First-principles data

Within revPBE, a (10-10)-oriented surface of WAl5 [P6322] (8.5 Å film) (remark: doubtful: it includes the strain energy of another functional's geometry) is found to have a surface energy of 2.03 J/m2.
Within GGA-PBEsol, Sn-site Ga in AgSnSe2 [R-3m] (1 in 7) is found to have a substitution energy of 0.15 eV.
Within HSEsol, a (010)-oriented surface of YScN2 [C2/m] (5.0 Å film) (remark: doubtful: the step to a band edge, which was taken from another method's bands, may not hold here) is found to have an electron affinity of 2.49 eV.
A (001)-oriented surface of ZrSi2 [Fddd] (4.5 Å film) was studied in GGA-PBEsol, where its work function equals 3.69 eV. Experimentally, ZrSi2 (Cmcm) has a work function of 3.95 eV.
Co3NiSiGe [Pm] was studied in GGA-PBEsol, where its net magnetic moment equals 0.20 μB/atom.
The (010) surface of brookite TiO2 [Pbca] (13.8 Å film) was studied in r²SCAN, where its calculated band gap equals 2.69 eV. Experiment gives bulk TiO2 (brookite, Pbca) a band gap of 3.2 eV (direct).
Within vdW-DF-cx, S-site Te in 1T-VS2 (1 in 18) is found to have a density of states within about 0.4 eV of the Fermi level of 0.640 states/eV per atom.
Within SevenNet-l3i5 (machine-learned potential), GeSi2O6 [C2] is found to have a volume of 13.7 Å³/atom.
Within PET-OMAD-S (machine-learned potential), Te-site Cl (site 3 of 4) in W3MoSe4Te4 [Pm] (1 in 8) (remark: doubtful: it includes the strain energy of another functional's geometry) is found to have a substitution energy of -0.76 eV.
A (010)-oriented surface of MgLa2TiO6 [P21/c] (8.5 Å film) was studied in GGA-PBE, where its ionization energy equals 5.72 eV.
The (11-20) surface of GeSi2 [P3m1] (7.9 Å film, hydrogen-capped) was studied in GGA-PBE, where its distance between the film's outermost nuclei other than H equals 5.902 Å and its shortest distance between two atoms other than H equals 2.354 Å.
Within MACE-MPA-0 (machine-learned potential), a (11-20)-oriented surface of ordered Mg0.25Zn0.75O [P3m1] (6.5 Å film) is found to have a surface energy of 1.03 J/m2.
PbSiGe2 [P3m1] was studied in GGA-PBE, where its volume equals 27.3 Å³/atom.
A sheet of CoIrCl6 [C2] (1 layer) was studied in LDA (remark: doubtful: it includes the strain energy of another functional's geometry), where its formation energy equals -0.78 eV/atom.
Within MACE-MPA-0 (machine-learned potential), ordered PbSe0.25S0.75 [Pm-3m] is found to have an elastic Debye temperature of 195.8 K.
Within LDA, a 2D slab of InGaSeTe [R3m] (3 layers) (remark: doubtful: the gap is so narrow that the bands may be crossed or inverted) is found to have a calculated band gap of 0.09 eV.